Hg2Zn3Se5 (space group Cm), neutral Zn-on-Hg antisite, 30-atom cell / DFT (PBEsol) / calculated largest eigenvalue gap in the neighborhood of the Fermi level: 0.238 eV / calculated E$_{gap}$ (HOMO-LUMO): 0.238 eV
monoclinic FeCo$_3$B$_4$ (space group Pm), substitutional Cu impurity at the Co site (site 3 of 3), 16.7% Cu / DFT (r2SCAN) / density of states within about 0.4 eV of the Fermi energy: 0.366 states/eV per atom / electron spin polarization in an energy window around E$_F$: -7.86 % / total magnetization of the cell: 1.909 μ_B / largest local magnetic moment (spin contribution): 1.537 μ_B
rhombohedral Ag$_2$PbSnCl$_6$ (space group R3), substitutional Zn impurity at the Ag site (site 2 of 2), 12.5% Zn / hybrid DFT (HSE06) / calculated largest eigenvalue gap in the neighborhood of the Fermi level: 3.851 eV / calculated E$_{gap}$ (HOMO-LUMO): 0.000 eV
(0 1 0) monoclinic Ga$_3$Al$_2$NP$_4$ surface (space group Cm), 7.5 Å film / DFT (r2SCAN) / γ$_{surf}$: 0.86 J m-2
(1 1 0) monoclinic RuOsTe$_4$ surface (space group P2/m), 9.6 Å film / DFT (r2SCAN) / ionisation energy: 4.65 eV
rhombohedral ScIn$_2$GaN$_4$ (space group R3m), substitutional Mg impurity at the In site (site 2 of 2), 1 in 8 / DFT (r2SCAN) / substitutional energy: -1.11 eV
trigonal InAuNiSn (space group P3m1), neutral Sn-site vacancy (site 3 of 3), 36-atom cell, from the pure elements / DFT (PBEsol) (remark: doubtful) / defect formation enthalpy ΔH$_f$: 2.31 eV
β-indium(II) selenide (space group P6$_3$/mmc), 2D slab, 1 layer / r²SCAN+rVV10 / hole eff. mass (directional harmonic avg.): 4.097 m_e